ordered Zr$_{0.5}$Ti$_{0.5}$SnSe$_{4}$ (P2, #3) / rev-vdW-DF2 / formation energy from the elements: -0.74 eV atom⁻¹
NbZr$_{2}$Se$_{6}$ (C2/m, #12), ultrathin sheet, 1 layer / HSE03 (remark: doubtful) / work function: 5.21 eV